First-principles data

[BEEF-vdW] Zr2Co2Ga (space group C2/m): density of states within about 0.4 eV of the Fermi energy = 0.967 states/eV per atom
[HSE] MgRh4Al3 (space group P4/mmm), neutral helium in an interstitial position (He_i), cell size N_atoms = 32: density of states within about 0.4 eV of the Fermi energy = 0.150 states/eV per atom
[HSE] ZnV2O4 (space group I41/amd), Ru substituting for V, 1 in 8: density of states within about 0.4 eV of the Fermi energy = 0.002 states/eV per atom, net spin magnetization integrated over the cell = 1 Bohr magnetons, largest local magnetic moment (spin contribution) = 1.639 Bohr magnetons
[r²SCAN] BaCa6Mg2 (space group P4/mmm), neutral Ca vacancy (site 3 of 3), 36-atom cell: density of states within about 0.4 eV of the Fermi energy = 1.114 states/eV per atom
[HSEsol] ZrTaIr2 (space group P4/mmm): density of states within about 0.4 eV of the Fermi energy = 0.517 states/eV per atom
[SOGGA] Cu3AgAl3 (space group P1): density of states within about 0.4 eV of the Fermi energy = 0.283 states/eV per atom, ΔE_mix vs. R3 Ag4Al3 and R3 Cu4Al3 = 21.43 meV atom⁻¹
[DFT-LDA] Cu2GeS3 (space group Imm2), lead incorporated on the germanium sublattice (Pb_Ge), on 1 of 5 sublattice sites: density of states within about 0.4 eV of the Fermi energy = 0.260 states/eV per atom
[TPSS] Y2AgAl8 (space group Cmmm): density of states within about 0.4 eV of the Fermi energy = 0.358 states/eV per atom